Formula; System; Method; Remark; Result
adsorbed layer of CN on Si-terminated NiSi2(111); 1.15 nm² cell; RPBE//rev-vdW-DF2; "not checked against measurements; the surface itself rearranges; at best metastable in rev-vdW-DF2; lies above a mixture of thinner and denser layers in rev-vdW-DF2; may be far too high, as forms that rebuild the surface were set aside"; "mean energy of formation per adspecies at a surface density of 13.0 nm⁻², relative to CH4(g), NH3(g) and H2(g) 3.62 eV; mean energy of formation per adspecies at a surface density of 13.9 nm⁻², relative to CH4(g), NH3(g) and H2(g) 3.61 eV"
platinum (111) surface with adsorbed SiH; 1.29 nm² cell; RPBE//rev-vdW-DF2; the surface itself rearranges; average formation energy per adsorbed species at 7.0 per square nanometre, relative to SiH4 and H2 in the gas phase -1.56 eV
(111) facet of Al3Sc, Al/Sc-terminated, with adsorbed CH3CH(CH2)CH3; 1.16 nm² cell; optB88-vdW//rev-vdW-DF2; not checked against measurements; "average formation energy per adsorbed species at 0.9 per square nanometre, relative to CH4 and H2 in the gas phase 2.01 eV; average formation energy per adsorbed species at 1.7 per square nanometre, relative to CH4 and H2 in the gas phase 1.96 eV; average formation energy per adsorbed species at 2.6 per square nanometre, relative to CH4 and H2 in the gas phase 1.94 eV; average formation energy per adsorbed species at 3.4 per square nanometre, relative to CH4 and H2 in the gas phase 1.90 eV; average formation energy per adsorbed species at 4.3 per square nanometre, relative to CH4 and H2 in the gas phase 2.13 eV; average formation energy per adsorbed species at 5.2 per square nanometre, relative to CH4 and H2 in the gas phase 2.39 eV"
acac/Ni(111); 0.85 nm² cell, acac: acetylacetonate; r2SCAN+rVV10//rev-vdW-DF2; not checked against measurements; "mean energy of formation per adspecies at a surface density of 1.2 nm⁻², relative to CH4(g), H2O(g) and H2(g) 4.37 eV; mean energy of formation per adspecies at a surface density of 2.4 nm⁻², relative to CH4(g), H2O(g) and H2(g) 4.57 eV; mean energy of formation per adspecies at a surface density of 3.5 nm⁻², relative to CH4(g), H2O(g) and H2(g) 4.86 eV; mean energy of formation per adspecies at a surface density of 4.7 nm⁻², relative to CH4(g), H2O(g) and H2(g) 5.45 eV"
adsorbed layer of I atoms on Si-terminated tetragonal MoSi2(112); 1.24 nm² cell; RPBE//rev-vdW-DF2; "not checked against measurements; the surface itself rearranges"; "average formation energy per adsorbate at a coverage of 5.6 nm⁻², relative to gas-phase I2 -0.94 eV; average formation energy per adsorbate at a coverage of 6.5 nm⁻², relative to gas-phase I2 -0.78 eV; average formation energy per adsorbate at a coverage of 7.3 nm⁻², relative to gas-phase I2 -0.67 eV; average formation energy per adsorbate at a coverage of 8.1 nm⁻², relative to gas-phase I2 -0.51 eV; average formation energy per adsorbate at a coverage of 8.9 nm⁻², relative to gas-phase I2 -0.30 eV; average formation energy per adsorbate at a coverage of 9.7 nm⁻², relative to gas-phase I2 -0.15 eV"
ruthenium (10-15) surface with adsorbed CH3O; 1.35 nm² cell; optB88-vdW//rev-vdW-DF2; -; "mean energy of formation per adspecies at a surface density of 10.3 nm⁻², relative to CH4(g), H2O(g) and H2(g) 0.61 eV; mean energy of formation per adspecies at a surface density of 11.1 nm⁻², relative to CH4(g), H2O(g) and H2(g) 0.76 eV"
an adlayer of CH3CH(CH2)CH3 on Al-terminated RuAl(100); 1.07 nm² cell; rev-vdW-DF2; not checked against measurements; "average formation energy per adsorbed species at 0.9 per square nanometre, relative to CH4 and H2 in the gas phase 1.83 eV; average formation energy per adsorbed species at 1.9 per square nanometre, relative to CH4 and H2 in the gas phase 1.80 eV; average formation energy per adsorbed species at 2.8 per square nanometre, relative to CH4 and H2 in the gas phase 1.75 eV; average formation energy per adsorbed species at 3.7 per square nanometre, relative to CH4 and H2 in the gas phase 1.78 eV; average formation energy per adsorbed species at 4.7 per square nanometre, relative to CH4 and H2 in the gas phase 2.06 eV; average formation energy per adsorbed species at 5.6 per square nanometre, relative to CH4 and H2 in the gas phase 2.48 eV"
C-covered Al3Ta(110) surface with Al termination (atomic C adlayer); 1.4 nm² cell; RPBE//rev-vdW-DF2; not checked against measurements; average formation energy per adsorbed species at 0.7 per square nanometre, relative to CH4 and H2 in the gas phase 2.93 eV